First-principles data

Crystal  Space group  Functional  Result
ScFe₆Si₆  P6/mmm, no. 191  DFT (r2SCAN)  resistivity–mean free path product along the worst axis 37.5 ×10⁻¹⁶ Ω m²
ScMgPd₂Al₄  Amm2, no. 38  DFT (r2SCAN)  resistivity–mean free path product along the worst axis 18.2 ×10⁻¹⁶ Ω m²
HfFeCoB₂  I4̄m2, no. 119  DFT (r2SCAN)  resistivity–mean free path product along the worst axis 12.4 ×10⁻¹⁶ Ω m²; current spin polarization 31 %
Sc₂Ir₅GaB₂  P4/mbm, no. 127  DFT (r2SCAN)  resistivity–mean free path product along the worst axis 229 ×10⁻¹⁶ Ω m²